When the Heusler LiPd2Ge(110) surface (d_slab = 6.4 Å) is calculated with DFT (PBEsol), the average distance from each atom to its closest neighbor is 2.520 angstrom, the z_max − z_min of the slab's atomic positions is 5.101 angstrom and the min. internuclear distance is 2.412 angstrom.
We ran DFT (PBEsol) on the face-centered cubic Ti(110) surface (d_slab = 11.5 Å) and found that its average distance from each atom to its closest neighbor is 2.784 angstrom, its z_max − z_min of the slab's atomic positions is 9.780 angstrom and its min. internuclear distance is 2.736 angstrom.